First-principles data

Q: What does r2SCAN give for Tl2RhF6 in P-3m1?
A: The basal-plane hole effective mass is 4.0 m_e and the mh* along c is 36 m_e.

Task: estimate the r2SCAN+rVV10 result for Y2SeS2 in Immm.
Answer: mh* along c 0.41 m_e, a-axis hole mass mh,a 0.95 m_e and hole effective mass along the b axis 2.0 m_e

Task: estimate the r2SCAN+rVV10 result for AgDySe3Sr in P2_1/m.
Answer: hole effective mass along the b axis 0.33 m_e, effective hole mass along a direction tilted 5° from the normal to the b–c plane 2.1 m_e and effective mass of holes at 5° to the c-axis 8.4 m_e

Task: estimate the r2SCAN+U result for MnVF5 in C2/c.
Answer: mh* along c 2.5 m_e and hole effective mass along a* 10 m_e

Task: estimate the r2SCAN result for Na3NpS8Y3 in R-3m.
Answer: basal-plane hole effective mass 9.0 m_e

Q: What does r2SCAN+rVV10 give for LiMnRbTe2 in I-4m2?
A: The basal-plane hole effective mass is 1.3 m_e and the mh* along c is 0.44 m_e.

Task: estimate the r2SCAN result for Ba3In2O5Se in P4/mmm.
Answer: basal-plane hole effective mass 0.82 m_e

Task: estimate the r2SCAN+U result for InMn2O6Ta in R3.
Answer: basal-plane hole effective mass 3.2 m_e and mh* along c 7.4 m_e

Q: What does r2SCAN give for BaIn6O12Sr2 in P-6?
A: The basal-plane hole effective mass is 5.2 m_e and the mh* along c is 4.6 m_e.

Task: estimate the r2SCAN result for GeNa2O4Sn in Pmn2_1.
Answer: a-axis hole mass mh,a 0.41 m_e, hole effective mass along the b axis 1.7 m_e and mh* along c 36 m_e

Task: estimate the r2SCAN result for K2Na2OsO6 in C2/m.
Answer: hole effective mass along the b axis 7.9 m_e, effective hole mass along a direction tilted 18° from the normal to the b–c plane 13 m_e and effective mass of holes at 18° to the c-axis 43 m_e

Q: What does r2SCAN give for GeO2 (germanium oxide) in R32?
A: The basal-plane hole effective mass is 4.5 m_e and the mh* along c is 1.6 m_e.

Task: estimate the r2SCAN+rVV10 result for beta-selenium(I) bromide.
Answer: hole effective mass mh* at 8° to the [10−1] axis 1.2 m_e, mh* (24° from c*) 2.1 m_e and hole effective mass along the b axis 5.6 m_e

Q: What does r2SCAN+U give for MnTiO4 in I-4m2?
A: The basal-plane hole effective mass is 2.9 m_e and the mh* along c is 2.0 m_e.

Q: What does r2SCAN+rVV10 give for gypsum (CaSO4·2H2O)?
A: The effective mass of holes at 17° to the c-axis is 7.3 m_e, the effective hole mass along a direction tilted 17° from the normal to the b–c plane is 21 m_e and the hole effective mass along the b axis is 44 m_e.

Task: estimate the r2SCAN result for CaTiSiO5 (calcium titanosilicate) in C2/c.
Answer: effective hole mass along a direction tilted 4° from the normal to the b–c plane 1.8 m_e, effective mass of holes at 4° to the c-axis 3.8 m_e and hole effective mass along the b axis 9.2 m_e

Q: What does r2SCAN+U give for BaMnO4Y in Pnma?
A: The hole effective mass along the b axis is 0.83 m_e.

Task: estimate the r2SCAN+rVV10 result for Ho2PmRb3Se6 in C2/m.
Answer: a-axis hole mass mh,a 0.52 m_e, hole effective mass along the b axis 0.52 m_e and hole effective mass mh* normal to the (001) plane 3.4 m_e

Task: estimate the r2SCAN+U result for Br8In2SrU in P-1.
Answer: hole effective mass mh* at 3° to the [1−11] axis 2.7 m_e, hole effective mass mh* at 17° to the [11−1] axis 4.3 m_e and hole effective mass mh* at 15° to the [1−1−1] axis 10 m_e

Task: estimate the r2SCAN+rVV10 result for AuBr7Fr2 in I4/mmm.
Answer: basal-plane hole effective mass 0.87 m_e and mh* along c 1.1 m_e

Task: estimate the r2SCAN result for Bi2BrNdO4 in P4/mmm.
Answer: basal-plane hole effective mass 1.1 m_e and mh* along c 1.2 m_e

Task: estimate the r2SCAN+rVV10 result for C8H8ClNO2 in P2_1.
Answer: effective mass of holes at 19° to the a-axis 11 m_e, mh* (19° from c*) 21 m_e and hole effective mass along the b axis 22 m_e

Task: estimate the r2SCAN result for Tl3Mg2PaS6 in C2/m.
Answer: hole effective mass mh* normal to the (001) plane 0.32 m_e, a-axis hole mass mh,a 1.9 m_e and hole effective mass along the b axis 2.3 m_e

Q: What does r2SCAN give for Sr2B5O9(OH)·H2O in P1?
A: The hole effective mass mh* at 10° to the [011] axis is 6.8 m_e, the hole effective mass mh* at 24° from [010] is 11 m_e and the effective hole mass along a direction tilted 9° from the normal to the b–c plane is 34 m_e.